Calculated properties

crystal & space group & system & functional & calculated band gap [eV] & measured \\
\hline
Pb2RuNbO6 & #123 & +1% isotropic strain within the (001) plane & GGA-PBE & 0.00 & - \\
α-quartz SiO2 & - & -3% isotropic strain within the (0001) plane & HSE06@PBE & 7.86 & unstrained SiO2 (quartz, P3121): band gap = 9.0 eV (approximate) \\